First-principles data

Ba3MgO (Pm-3m) (-2% biaxial strain in the (001) plane) was studied in optB88-vdW, where its density of states within about 0.2 eV of the Fermi level equals 0.944 states/eV per atom, its energy relative to the unstrained cell equals 2.687 meV/atom and its mean in-plane stress, positive in tension equals -0.673 GPa.

RuRh2Pt (I-4m2) (+1% uniaxial strain along [001]) was studied in PET-OMat-S (machine-learned potential), where its energy relative to the unstrained cell equals 1.226 meV/atom and its uniaxial stress, positive in tension equals 2.718 GPa.

Al2 Hg1 Se2 Te2 (C2, #5) was studied in DD-r2SCANH, where its theoretical smallest direct gap equals 2.187 eV.

Sr2Sc3InO8 (Cm) (+2.25% biaxial strain in the (100) plane) was studied in B3LYP, where its theoretical smallest direct gap equals 5.075 eV, its energy relative to the unstrained cell equals 10.77 meV/atom and its mean in-plane stress, positive in tension equals 5.678 GPa.

Within hybrid DFT (HSE06), As1 Li1 O5 Zr1 (C2/c, #15) (remark: without LO-TO splitting) is found to have a highest zone-center phonon frequency of 946 cm⁻¹.

Cu2 Mg1 Rh1 (P4/mmm, #123) was studied in PET-OMat-S (machine-learned potential), where its volume equals 13.6 Å³ per atom.

Within DFT-PBEsol, LaAlIn2O6 (R-3) (remark: doubtful: two programs disagree under PBEsol) is found to have a birefringence (extraordinary less ordinary index) of -0.039.

Within optB86b-vdW, Ga1 Ge1 Ru2 (P4/mmm, #123) is found to have a density of states within about 0.2 eV of the Fermi level of 0.581 states/eV per atom and a mean Fermi velocity of 4.648 10⁵ m/s.

Mo1 Nb1 Ti1 Zn1 (P4mm, #99) (uniaxial strain ε = -2% along [001]) was studied in hybrid DFT (HSE06) (remark: without LO-TO splitting), where its highest zone-center phonon frequency equals 294 cm⁻¹.

Within DFT-PBEsol, ordered Cd0.25Hg0.75S0.5Te0.5 (R3m, #160) (remark: without LO-TO splitting) is found to have a highest zone-center phonon frequency of 264 cm⁻¹.

In the lab, Mn3InN (Pm-3m) shows a saturation moment per atom of 0.618 μB (perovskite, ferromagnetic, per Mn atom). antiperovskite Mn3InN (Pm-3m) was studied in MS2, where its net magnetic moment equals 1.86 μB per atom.

ordered HgTe0.75Se0.25 (Pm, #6) was studied in r2SCAN+D3(BJ) (remark: doubtful), where its mean electron effective mass equals 0.19 electron masses.

Within SevenNet-0+D3(BJ) (machine-learned potential), magnesium methanide (Fm-3m, #225) ((001) in-plane biaxial strain of +1.5%) is found to have a volume of 13.1 Å³ per atom.

Ag2CuAl3 (P3m1) was studied in DFT (r2SCAN), where its volume equals 15.5 Å³ per atom.

Within r2SCAN0, ordered Ca2NCl0.5I0.5 (P-6m2, #187) is found to have a theoretical band gap of 4.47 eV.

LaCuAl2Ga (I4mm) (+3% biaxial strain in the (001) plane) was studied in MACE-MPA-0 (machine-learned potential) (remark: without LO-TO splitting), where its highest zone-center phonon frequency equals 266 cm⁻¹.